Simulation summary

rev-vdW-DF2//r2SCAN+rVV10 predicts that the reaction AsH2C(CH3)3(g) → AsHC(CH3)3* + H* (dissociative adsorption; AsHC(CH3)3 goes to the Ga atom and H to the As atom) at two top atoms that face each other across a trough (bare Ga and bare As) on clean GaAs (110) facet (surface supercell of 1.35 nm²) (remark: not checked against measurements) has an adsorption energy prior to reaction, negative for binding of -0.80 eV and a reaction energy relative to the separated reactants of -0.39 eV.